First-principles data

Q: What does r2SCAN give for an O atom (bonded to 1 In, 1 Ga and 2 Zn; 3.26 Å from the defect) at an O vacancy holding one H (charge +1; as H on metal; the missing O was bonded to 1 In and 2 Zn; nearest metals Zn at 1.5 Å, Zn at 1.6 Å, In at 2.5 Å, Ga at 2.9 Å and Zn at 3.4 Å) in amorphous InGaZnO4 of low density (5.53 g/cm³) (remark: such values missed their lab check; a learned potential made the glass)?
A: The ¹⁷O quadrupole coupling C_Q (eQV_zz/h) is -3.23 MHz and the EFG asymmetry parameter η is 0.86.